Crystal & Symmetry & System & Functional & Remark & Result \\
\hline
PtSi & - & (110)-oriented film, about 8 Å thick, with Ge for the outermost Si & r2SCAN & - & vacuum work function 4.75 eV \\
(10-11)-oriented Mn₃Sn₂ surface & R-3m & 17.8 Å film & PBEsol & not the ground state; doubtful & mean nearest-neighbour distance 2.489 angstrom; slab thickness d between the centres of the outermost atoms 17.17 angstrom \\
(0001)-oriented Cs₂I₆Th surface & P-3m1 & 13.7 Å film & HSE06 & - & theoretical band gap 4.19 eV \\
Ag₂CuSn & Pmmn & In_Sn center, 12.5% In & r2SCAN & - & cell parameter a 4.643 angstrom; b 5.755 angstrom; unit-cell edge length c 5.168 angstrom; avg. dopant–NN distance (12 neighbors) 2.900 angstrom; relative change in volume per atom -0.309 % \\
Hf3Pt2PdZnIn2 & - & (010) film, about 13 Å thick ({10-10} on the underlying hexagonal axes) & r2SCAN & - & theoretical band gap 0.00 eV \\
KZrTe2 & R3m & - & MS0 & - & theoretical band gap 0.00 eV \\
AlNb₂Ni₃ & P6₃/mmc & - & optB88-vdW & - & DOS near EF (about ±0.4 eV) 1.295 states/eV per atom \\
(001)-oriented Al₃LaO₆ surface & C2/c & 5.4 Å film & r2SCAN+D3(BJ)-ATM & - & EA 1.46 eV \\